Computed values

With DFT (r2SCAN), we obtain for a (11-20) film of MgSc2Au4In (about 12 Å thick ({110} on the underlying cubic axes), with Al for the outermost In) a work function φ of 3.99 eV.

Calculations on the (100) MnIn2TeO8 surface in Cmmm, No. 65 (slab thickness = 9.9 Å) with hybrid DFT (HSE06) (remark: doubtful: the gap is so narrow that the bands may be crossed or inverted) yield a computed band gap of 0.14 eV.

Calculations on the (100) Ag5Se2S surface in Imm2, No. 44 (slab thickness = 6.6 Å) with DFT-PBEsol yield a N(E) within ~0.2 eV of EF of 0.416 states/eV per atom.

With rev-vdW-DF2, we obtain for W2TaS4Te2 in Cm, No. 8 an average volume per atom of 20.9 Å3/atom.